formula & symmetry & case & method & remark & result & experiment \\
\hline
CsBiSSe & R3m & - & r²SCAN & - & direction-averaged hole mass mh (harmonic mean) 0.776 mₑ & - \\
cubic mercury telluride & F-43m & - & PET-OMAD-S (machine-learned potential) & - & total-energy difference E − E_P63/mmc -113.9 meV per atom & - \\
ZrTe & P-6m2 & - & RPA@r2SCAN & - & E_f -1.06 eV per atom & - \\
La8AsP3Sb4 & I4/mmm & - & r²SCAN & - & E_f -1.60 eV per atom & - \\
Ca3YCr4O12 & Pm & - & r²SCAN & - & magnetization M 0.45 Bohr magnetons per atom & - \\
TiSn3SSe7 & Pm & - & rev-vdW-DF2 & - & R(589 nm) 37.37 %; n(589 nm) 3.387; optical extinction coefficient at a wavelength of 589 nm 1.545; n(193 nm) 1.103; optical extinction coefficient at a wavelength of 193 nm 2.320 & - \\
beta-dichromium nitride & P-31m & - & OFR2 & - & E_f -0.44 eV per atom & formation enthalpy -129 kJ/mol, or -0.446 eV/atom \\
C4H9N7 & P21/m & - & PBEsol+D3 & doubtful & direction-averaged hole mass mh (harmonic mean) 8.328 mₑ & - \\
CaBe2Ge2-type YIr2Si2 & - & -1.2% uniaxial strain along [001] & PET-OMat-S (machine-learned potential) & - & strain-induced change in total energy 1.270 meV per atom; σ_uniaxial (tensile > 0) -2.067 GPa & - \\
ZrB & Pnma & on the lattice of TiB & r²SCAN & - & θD from elastic constants 754.8 K & - \\
Rb2LiInH6 & Fm-3m & - & r²SCAN & - & direction-averaged hole mass mh (harmonic mean) 0.534 mₑ; arithmetic mean of the Voigt and Reuss shear moduli 20.43 GPa; VRH Young's modulus 49.22 GPa; ν (Hill average) 0.204; polycrystalline P-wave velocity 3.995 km/s & - \\
Y4BSeS2 & Imma & Imma order with 62% unlike pairs & GGA-PBEsol & - & volume per atom 20.6 Å^3/atom & - \\
SiP4Se7 & P-3m1 & - & r2SCAN+rVV10 & - & incompressibility 45 GPa & - \\
ordered Zr0.5Ti1.5B & P-1 & - & PET-OMat-S (machine-learned potential) & - & arithmetic mean of the Voigt and Reuss shear moduli 77.91 GPa; VRH Young's modulus 196.0 GPa; max. Γ phonon freq. (computed cell) 730.6 cm⁻¹; energy relative to the Cm ordering -28.67 meV per atom; ν (Hill average) 0.258; polycrystalline P-wave velocity 6.870 km/s & - \\
SnZr3S4Se4 & P3m1 & - & HSE06+D3(BJ) & doubtful: it includes the strain energy of another functional's geometry & E_f -1.34 eV per atom & - \\
C6H4F8N2O6 & P-1 & +1.6% biaxial strain in the (100) plane & HISS & doubtful & direction-averaged hole mass mh (harmonic mean) 7.580 mₑ & - \\
Ag2SnSiTe4 & P1 & +1.5% uniaxial strain along [010] & r²SCAN & - & calculated energy band gap 0.21 eV & - \\
CaPbSn2Te4 & Cmmm & - & PET-OMAD-S (machine-learned potential) & - & volume per atom 31.9 Å^3/atom & - \\
ZrGe & P63/mmc & - & WC & - & average DOS within approximately ±0.2 eV of the Fermi level 0.385 states/eV per atom; average vF 4.512 10⁵ m/s & - \\
CoNi3 & P4/nmm & - & r²SCAN & - & average DOS within approximately ±0.2 eV of the Fermi level 1.087 states/eV per atom; electron spin polarization in an energy window around EF -72.37 %; arithmetic mean of the Voigt and Reuss shear moduli 108.9 GPa; VRH Young's modulus 280.1 GPa; elastic stiffness coefficient c11 399.6 GPa; elastic stiffness coefficient c12 89.77 GPa & - \\
Cu2SnTe3 & Cmc21 & -2% biaxial strain in the (001) plane & r²SCAN & - & volume per atom 27.9 Å^3/atom & - \\
Hf2Pt3Cu3 & Pmmm & at 3 GPa & r²SCAN & - & longest center-to-vertex distance in the Pt coordination polyhedron 2.806 Å; volumetric strain -1.492 % & - \\
K2AuGaF6 & C2/m & - & r²SCAN & - & calculated smallest valence-to-conduction band gap at the same k-point 3.961 eV & - \\
C16H11BrO & P21/c & at 1 GPa & r2SCAN+D3(BJ) & - & direction-averaged hole mass mh (harmonic mean) 3.478 mₑ & - \\